Calculated properties

According to MACE-MPA-0 (machine-learned potential), InSc2AlO6 [R3] has an enthalpy of formation of -3.0 eV per atom.
According to PET-OMat-S (machine-learned potential), AlGaSb2 [P3m1] has an enthalpy of formation of -0.1 eV per atom.
According to r2SCAN+D3(BJ), Al2AsBi [P-4m2] (remark: doubtful: it includes the strain energy of another functional's geometry) has an enthalpy of formation of -0.2 eV per atom.
At the PET-OMat-S (machine-learned potential) level, MoGeSi [Cmcm, No. 63] shows an enthalpy of formation of -0.3 eV per atom.
According to PET-MAD-S 1.6 (machine-learned potential), AlInGaP2As [Pmm2, No. 25] ((2+2) SL) has an enthalpy of formation of -0.5 eV per atom.
According to optB88-vdW, HfMoCN [P-3m1] (4 + 4 superlattice) (remark: doubtful: it includes the strain energy of another functional's geometry) has an enthalpy of formation of -0.7 eV per atom.
According to PET-OMat-S (machine-learned potential), SnPbSeS [P4/mmm] has an enthalpy of formation of -0.5 eV per atom.
According to PBE, BaNiPdAs2 [P21/m] (1 + 1 superlattice) has an enthalpy of formation of -0.7 eV per atom.
At the PBE level, TaNbCN [P3m1, No. 156] shows an enthalpy of formation of -0.7 eV per atom.
At the PBE level, CoPtSi2 [P4mm, No. 99] (remark: doubtful: it includes the strain energy of another functional's geometry) shows an enthalpy of formation of -0.5 eV per atom.
At the r²SCAN level, Fe4NiPtB6 [Amm2] (1 + 1 superlattice) (remark: doubtful: it includes the strain energy of another functional's geometry) shows an enthalpy of formation of -0.1 eV per atom.
At the PBEsol level, GeC3 [P-4m2, No. 115] shows an enthalpy of formation of 0.8 eV per atom.
According to AM05, CdNiS2 [P3m1] (remark: doubtful: it includes the strain energy of another functional's geometry) has an enthalpy of formation of -0.2 eV per atom.
According to PBEsol, KSnP [P63mc, No. 186] has an enthalpy of formation of -0.4 eV per atom.
At the MACE-MPA-0 (machine-learned potential) level, PdPtGeSi [P21, No. 4] ((2+2) SL) shows an enthalpy of formation of -0.5 eV per atom.
According to r²SCAN, TaWMo4 [Cmme, No. 67] ((2+2) SL) has an enthalpy of formation of 0.0 eV per atom.
At the LDA level, Ti2AlSb [Pmmm, No. 47] shows an enthalpy of formation of -0.3 eV per atom.
At the PBE+D2 level, Pd2Ni2SeSTe2 [P3m1, No. 156] ((1+1) SL) (remark: doubtful: it includes the strain energy of another functional's geometry) shows an enthalpy of formation of -0.2 eV per atom.
At the PBE level, Cd3HgSeSTe2 [P3m1, No. 156] ((1+1) SL) (remark: doubtful: it includes the strain energy of another functional's geometry) shows an enthalpy of formation of -0.4 eV per atom.
According to PET-OMAD-S+D3(BJ) (machine-learned potential), Ti2Pt2SiGe [P-4m2] (1 + 1 superlattice) has an enthalpy of formation of -0.9 eV per atom.
At the r²SCAN level, ordered AlP0.5As0.5 [R3m, No. 160] (remark: doubtful: it includes the strain energy of another functional's geometry) shows an enthalpy of formation of -0.7 eV per atom.
According to PBEsol, WVO4 [Pnc2, No. 30] (remark: doubtful) has an enthalpy of formation of -2.2 eV per atom.
At the PBEsol level, ZrTiSi2 [P21/m] (2 + 2 superlattice) shows an enthalpy of formation of -0.9 eV per atom.
At the PBEsol level, Ga2Al2AsP2Sb [Pm, No. 6] shows an enthalpy of formation of -0.3 eV per atom.